Calculated properties

Crystal & Symmetry & Case & Theory & Substitution energy [eV] \\
\hline
S2 Se2 Ti1 Zr1 & No. 156 & Br-on-S substitution (BrS) (site 3 of 4), on 1 of 12 sublattice sites & PBE+D3(BJ) & -0.01 \\
Ge3 Y1 & No. 15 & Hf-on-Y substitution (HfY), on 1 of 8 sublattice sites & PET-MAD-S 1.6 (machine-learned potential) & 1.10 \\